Calculated properties

C vacancy with added 4 H near the interface of SiO2 on the polar faces of 4H-SiC, 3.8 Å into the 4H-SiC from interface 1, the Si face, (0001), of 4H-SiC against SiO2
functional: hybrid DFT (HSE06)
remark: one site in one model; a metastable level; this method missed its lab check
transition level above valence band of 4H-SiC (+2/+1): 1.49 eV